PET-OMAD-S (machine-learned potential) gives a potassium-for-tantalum substitution in θ-TaN (P6̄m2, #187) (1 in 18) a substitutional energy of 5.15 eV.